formula & system & method & result \\
\hline
second intermediate in the aqueous cleavage of the Si-O bond of SiF3-OZr(OH)3 (a cluster model of a silicate of Zr) by HF & 3 further explicit waters, etchant at 1 mol/L, associative path; at this point: adduct & ωB97M-V/SMD//B3LYP-D4 & Si-O Wiberg bond order (bond to the leaving group) 0.64; IAO partial charge of the central Si 2.06 e; leaving O atom charge (IAO) -0.84 e \\
the second transition state in the aqueous cleavage of the Si-O bond of Si(OH)3-OC2H5 (a cluster model of deposited SiO2) by water (helped by H3PO4) & 3 further explicit waters, etchant at 1 mol/L, associative path; at this point: H transfer & ωB97M-V/SMD//B3LYP-D4 & Si-O Wiberg bond order (bond to the leaving group) 0.38; IAO partial charge of the central Si 1.88 e; leaving O atom charge (IAO) -0.57 e \\
first transition state in the aqueous cleavage of the Si-O bond of SiH(SiH3)2-OH (a cluster model of silicon) by water & 3 further explicit waters, in pure water, associative path; at this point: Si-O forms and 2 H transfers & ωB97M-V/SMD//B3LYP-D4 & Si-O Wiberg bond order (bond to the leaving group) 0.62; IAO partial charge of the central Si 0.80 e; leaving O atom charge (IAO) -0.87 e; Wiberg bond index (WBI) for the incipient Si–O bond 0.43 \\
the fourth transition state in the aqueous cleavage of the Si-O bond of Si(OH)3-OB(OH)3⁻ (a cluster model of borosilicate glass) by HF with HCl & 3 further explicit waters, etchant at 1 mol/L, its parts already together, associative path; at this point: H transfer & ωB97M-V/SMD//B3LYP-D4 & Si-O Wiberg bond order (bond to the leaving group) 0.43; IAO partial charge of the central Si 1.93 e; leaving O atom charge (IAO) -0.75 e \\
intermediate in the aqueous cleavage of the Si-O bond of Si(OH)3-OB(OH)2 (a cluster model of borosilicate glass) by H2PO4⁻ & 3 further explicit waters, etchant at 1 mol/L, associative path; at this point: adduct & ωB97M-V/SMD//B3LYP-D4 & Si-O Wiberg bond order (bond to the leaving group) 0.55; IAO partial charge of the central Si 1.88 e; leaving O atom charge (IAO) -0.89 e \\
fourth transition state in the aqueous cleavage of the Si-O bond of Si(NH2)(OH)2-OSiH3 (a cluster model of silicon oxynitride) by HO2⁻ (keeping its O-O bond) & 3 further explicit waters, etchant at 1 mol/L, associative path; at this point: Si-O breaks & ωB97M-V/SMD//B3LYP-D4 & Si-O Wiberg bond order (bond to the leaving group) 0.14; IAO partial charge of the central Si 1.81 e; leaving O atom charge (IAO) -1.03 e \\
the third intermediate in the aqueous cleavage of the Si-O bond of SiF3-OAl(OH)3⁻ (a cluster model of a silicate of Al) by H3PO4 & 3 further explicit waters, etchant at 1 mol/L, associative path; at this point: adduct & ωB97M-V/SMD//B3LYP-D4 & Si-O Wiberg bond order (bond to the leaving group) 0.44; IAO partial charge of the central Si 1.96 e; leaving O atom charge (IAO) -0.85 e \\
second transition state in the aqueous cleavage of the Si-O bond of Si(CH3)(OH)2-OH (a cluster model of a low-k organosilicate) by OH⁻ & 3 further explicit waters, etchant at 1 mol/L, associative path; at this point: Si-O breaks & ωB97M-V/SMD//B3LYP-D4 & Si-O Wiberg bond order (bond to the leaving group) 0.20; IAO partial charge of the central Si 1.80 e; leaving O atom charge (IAO) -0.90 e \\